crystal; case; functional; remark; log10 of the Eyring rate per bond in s⁻¹ (80 °C, 1 mol/L of preassociated etchant); log10 of the Eyring rate per bond in s⁻¹ (160 °C, 1 mol/L of preassociated etchant)
the aqueous cleavage of the Mo-O bond of MoO2(OH)-OMoO2OH (a cluster model of MoO3) by H2SO4; 3 further explicit waters, etchant at 1 mol/L, its parts already together, a path on which the metal first binds the new group; LC-ωPBE-D3(BJ)/SMD//B3LYP-D4; "this method missed its lab check; the change with temperature is unreliable; the metal has fewer neighbors than in many solids, so may react far more easily than its film; the metal may hold too few waters; ωB97M-V's barriers on metals are below measured ones; forms with a further bridge, which can be much lower, were left out"; 6.2; 5.4